We ran r²SCAN+rVV10 shifted to the HSE06 gap on C7H12O6 (space group P21) and found that its direct absorption onset at α = 1 μm⁻¹ is 6.13 eV, its computed absorption onset energy minus bandgap is 0.10 eV, its direct absorption onset at α = 10 μm⁻¹ is 7.04 eV, its direct-transition absorption coefficient α(589 nm) is 0.00 per μm and its maximum theoretical PV efficiency for a 0.5-micrometer-thick absorber (direct absorption only) is 0.0 %. We ran r²SCAN on Tm6Ni2Sn (space group Immm) (remark: metallic, and in good metals electrons carry most of the heat) and found that its bulk modulus divided by modulus of rigidity is 2.18, its longitudinal wave velocity is 3.34 km s⁻¹, its transverse sound velocity is 1.78 km s⁻¹, its average speed of sound is 1.99 km s⁻¹, its Debye temperature θ_D is 205 K and its minimum lattice thermal conductivity is 0.46 W m⁻¹ K⁻¹. When Nb4RhPt3 (space group P4/mmm) is calculated with r²SCAN (remark: metallic, and in good metals electrons carry most of the heat), the bulk modulus divided by modulus of rigidity is 2.21, the longitudinal wave velocity is 5.35 km s⁻¹, the transverse sound velocity is 2.84 km s⁻¹, the average speed of sound is 3.18 km s⁻¹, the Debye temperature θ_D is 375 K and the minimum lattice thermal conductivity is 0.97 W m⁻¹ K⁻¹. We ran r²SCAN+U on PbMnTeO6 (space group P312) and found that its electron eff. mass (ab plane) is 1.6 m_0 and its electron effective mass along c is 2.1 m_0.